Calculations on GeSi2N4 in P21/m (at 15 GPa) with revPBE+D3(BJ) yield a conduction-band effective mass of 0.49 m0.
Calculations on TiSiO4 in F-43m with GGA-PBE yield an average volume per atom of 20.9 Å³/atom.